Calculated properties

Formula & Symmetry & Case & Method & Remark & Result \\
\hline
fluorinated monoclinic ZrO2(-111), with 18.0 F per nm² & - & reaction Zr(OiPr)3* + F* → Zr vacancy + ZrF(OiPr)3(g) at a top Zr atom (originally bonded to 6 F; already out on the surface, 6.4 Å from its lattice site), in a rebuilt form of the surface, 1.33 nm² cell & rev-vdW-DF2//r2SCAN+rVV10 & not checked against measurements; includes a rearrangement of the surface; the surface has many rebuilt forms, and lower ones may exist; the surface is metastable, as it has a lower form & energy to desorb the etch product 3.04 eV \\
intermediate of the gas-phase silylation Rh(MeCp)(chd) + SiH4 → Rh(SiH3)(chd) + MeCpH & - & singlet, whose only reacting bonds are the old Rh-C and the new Rh-Si, off the path; MeCpH: 1-methylcyclopentadiene, chd: 1,3-cyclohexadiene & ωB97M-V//ωB97X-D3(BJ) & not checked against measurements & enthalpy change from the free reactants at 298 K -18.4 kJ/mol \\
molybdenite (molybdenum(IV) sulfide) & P6$_{3}$/mmc, hexagonal & $\mathrm{Re_{Mo}}$, net spin moment: 0 μB for charge +1, 1 μB for charge 0 & HISS & such values missed their lab check & free-to-bound emission linewidth at 0 K (hole capture in charge state 0) 0.18 eV \\
α-cristobalite SiO$_{2}$(101) with a single-silanol density of 4.9 nm⁻² & - & loss peak (mostly the O-H stretch of OH bonded to Hf; the lower in wavenumber of 2 such) in the infrared difference spectrum (after less before, reacting groups only, field normal to the surface, 20 cm-1 line width) of the step O-HfCl(OH)2* + H2O → O-Hf(OH)3* + HCl (earlier: HfCl4 binds at O-H and loses Cl as HCl, then H2O replaces the grafted group's Cl with OH, releasing HCl (twice)), cell area 1.6 nm² & r2SCAN+rVV10 & not checked against measurements; the product may have lower forms & infrared (IR) absorption intensity lost per simulation cell, as for one line of the same height 3.4 km/mol \\
product complex of the gas-phase protolysis Ir(cod)Cp + HI → Ir(cod)I + CpH & - & singlet; cod: 1,5-cyclooctadiene & ωB97X-D3(BJ) & - & distance between the Ir and C atoms whose bond is broken in the reaction 2.17 Å; Ir-C Mayer bond order (bond broken by the reaction) 2.30; distance between the H and I atoms whose bond is broken in the reaction 2.76 Å; H-I Mayer bond order (bond broken by the reaction) 0.00; d(Ir–I) for the bond formed by the reaction 2.70 Å; Mayer bond order for the iridium–iodine bond established in the course of the reaction 0.75 \\
reaction tmm* → CH2C(CH)CH2* + H* on Al/Cu-terminated η2-CuAl(001) (axes b < c < a) & - & tmm: trimethylenemethane & rev-vdW-DF2 & this method missed its lab check & reaction barrier measured from the adsorbed reactant 1.86 eV \\
amorphous In-Ga-Zn oxide (In:Ga:Zn = 2:3:1) & - & Ga atom (bonded to 4 O; 3.65 Å from the defect) at an O vacancy (charge 0; the missing O was bonded to 2 Ga and 1 Zn; nearest metals Ga at 1.5 Å, Zn at 1.8 Å, In at 2.5 Å, Ga at 3.0 Å and Zn at 3.2 Å) & HSE06 on r2SCAN geometries & such values missed their lab check; a learned potential made the glass & ⁷¹Ga QCC (C_Q) -12.0 MHz \\
MgO & Fm-3m & Ga on Mg's site next to Sc on Mg's site, charge +1, spin 1/2, about C2v symmetry, nucleus: Mg with 6 O at 2.07 to 2.11 Å, 4.24 Å from the atom with the most spin, mean of 2 alike & DFT-HSE06 & this charge is never the stable one; the isotropic part lacks core polarization & ²⁵Mg isotropic hyperfine coupling constant -6.15 MHz; anisotropic ²⁵Mg hyperfine coupling constant b (A∥ = a + 2b) -0.33 MHz \\
In-Ga-Zn oxide (amorphous, 1:4:1 metal atomic ratio) & - & In atom (bonded to 5 O; to 6 O without the defect; 3.43 Å from the defect) at interstitial H (charge -1; as H on metal; nearest metals Zn at 1.7 Å, In at 1.8 Å, Ga at 2.8 Å, Ga at 2.9 Å and Ga at 3.4 Å) & LAK on r2SCAN geometries & such values missed their lab check, which had only other elements; a learned potential made the glass; usually not the lowest form at this charge & C_Q(¹¹⁵In) -344 MHz \\
pristine cobalt (0001) substrate & - & surface Co atom (bonded to 9 Co, and to Cl of the adsorbate; 0.1 Å above the adsorbate-free surface's top heavy atom; one of 4 alike) beside intact adsorbed ZrCl4, surface coverage 1.19 nm⁻² & PBEsol ΔSCF on r2SCAN+rVV10 geometries & its lab check passed, but had no case like this; about the mean of a spin-split line & E$_{B}$(Co 2p3/2) − E$_{B}$(substrate Co 2p3/2) -0.21 eV \\
diffusion of Zr along the Cu(111)–Ti(0001) coincidence boundary & - & coincidence lattice with 4:3 surface cells, θ = 30°, ε(Ti) = -0.6%, -0.6% & DFT-r2SCAN & this method missed its lab check; an idealized interface; may depend on the cell's width & activation energy Q for diffusion parallel to [$\bar{1}$01], incl. any defect formation 1.12 eV; activation energy Q for diffusion parallel to [1$\bar{2}$1], incl. any defect formation 1.12 eV; change in diffusion activation energy from bulk to boundary (direction of lowest activation energy) -0.44 eV; ΔQ + E$_{seg}$ for the direction of lowest activation energy, with ΔQ = Q$_{gb}$ − Q$_{bulk}$ -0.55 eV \\
In-Ga-Zn oxide (amorphous, 1:1:2 metal atomic ratio) & - & O atom (bonded to 1 In, 1 Ga and 2 Zn; 2.82 Å from the defect) at an O vacancy holding one H (charge +1; as H on metal; the missing O was bonded to 2 In and 2 Zn; nearest metals Zn at 1.7 Å, In at 2.2 Å, In at 2.5 Å, Zn at 2.7 Å and Ga at 3.2 Å) & DFT-r2SCAN & not checked against measurements; a learned potential made the glass; without the cell's charged background, about 0.2 eV higher per unit of positive charge; with the core hole its sign may differ & initial-state chemical shift of the O 1s binding energy from its mean in the defect-free film 0.49 eV; initial-state O 1s core-level shift (CLS) from the same atom's binding energy in the pristine structure 0.26 eV \\
CCHCH$_{2}$CCCHCHC adsorbed on Rh(211) already carrying 5.6 O adatoms per square nanometre & - & surface cell area 1.07 nm² & rev-vdW-DF2 & the surface itself rearranges; the layer rearranges into a higher form than its reference, and a lower one may exist; the search may have missed a lower arrangement of the layer & d$_{min}$(C–Rh), adsorbate C to surface Rh 1.94 Å; longest intra-adsorbate C-C bond length 1.55 Å \\
single Sn adatom on bare CoSi2(111), ending in a Si-Co-Si trilayer & - & - & RPBE & the same calculation in r2SCAN+rVV10 missed its lab check on barriers & hopping barrier along the easiest diffusion direction 0.649 eV \\
4H-carborundum & P6$_{3}$mc, hexagonal & $\mathrm{Pd_{Si}}$, 4H polytype, charge 0, spin 1, on the hexagonal site of Si, about Cs symmetry, nucleus: Si with 4 C at 1.85 to 1.90 Å, 3.11 Å from the atom with the most spin, mean of 2 alike & DFT-HSE06 & the ground state is unsure & Voronoi spin population of the atom 0.015 electrons; l = 0 projected spin population in the atom's PAW sphere -0.002 electrons; p-orbital spin population in the atom's PAW sphere -0.004 electrons; d-projected spin magnetization within the atom's PAW sphere 0.009 electrons \\
gaseous TiH2(N(CH3)2)2 & - & - & ωB97X-D3(BJ) & - & dipole moment 2.66 D \\